Computed values

With r²SCAN, we obtain for an O atom (bonded to 2 In and 1 Ga; 3.34 Å from the defect) at an O vacancy (charge 0; the missing O was bonded to 1 In and 2 Ga; nearest metals Ga at 1.6 Å, In at 1.7 Å, Ga at 2.5 Å, Zn at 3.0 Å and Ga at 3.5 Å) in underdense amorphous InGaZnO4 of density 5.53 g/cm³ (remark: not checked against measurements; a learned potential made the glass; with the core hole its sign may differ) an initial-state O 1s core-level binding energy shift relative to the O average in the defect-free film of -0.06 eV and a change in the atom's initial-state O 1s binding energy on introducing the defect of -0.11 eV.